DFT results

At the r2SCAN level, Au₃Ga₂Bi (space group Pmmn, #59) shows an interband ε2 at 3 eV of 14 and an interband ε2 at 5 eV of 4.8.
At the HSE06 level, C8H24Cl6N2Re (space group Fm-3m) shows a calculated Eg of 3.30 eV.